| compound | symmetry | case | method | remark | result |
|---|---|---|---|---|---|
| Ge7SSe3Te3 | Cm, monoclinic | - | PET-OMat-S (machine-learned potential) | without LO-TO splitting | highest zone-center phonon 240 cm⁻¹ |
| Pa3Sb4 | I-43d, cubic | -1% [110] uniaxial strain | MACE-MPA-0 (machine-learned potential) | - | energy relative to the unstrained cell 0.867 meV/atom; uniaxial stress, positive in tension -1.039 GPa |
| ZnMn2Se4 | Fd-3m, cubic | - | DFT-PBEsol | - | volume 20.4 Å³ per atom |
| TaW2O8 | Cmmm, orthorhombic | - | CHGNet 0.3.0 (machine-learned potential) | - | volume 12.2 Å³ per atom |